Ba2 Bi3 Pd4 Sb1 (C222), substitutional Pt impurity at the Pd site (site 2 of 3), 1 out of 12 | DFT (r2SCAN) | N(E) within ~0.4 eV of EF: 0.489 states/eV per atom
C1 N3 Zr4 (P-3m1), (11-20) facet, film 8.0 angstroms in thickness | hybrid DFT (HSE06) | N(E) within ~0.2 eV of EF: 0.455 states/eV per atom